[SevenNet-0 (machine-learned potential)] molybdenum mononitride (MoN) (P6_3/mmc), +2.4% biaxial strain parallel to (11-20), zero out-of-plane strain: min. optical phonon freq. at Γ (imag. as negative) = 70.59 cm^-1
[PET-OMat-S (machine-learned potential)] MnAgZnIn (P4mm), under uniaxial strain of -1.5% in the [110] direction (remark: doubtful: it relaxed to a cell whose proportions differ from the given one's by over 8%): min. optical phonon freq. at Γ (imag. as negative) = 64.49 cm^-1
[PBEsol] Ti3Mo (Cmcm): min. optical phonon freq. at Γ (imag. as negative) = 48.02 cm^-1
[LDA] K2PbSnP2 (P3m1): min. optical phonon freq. at Γ (imag. as negative) = 38.27 cm^-1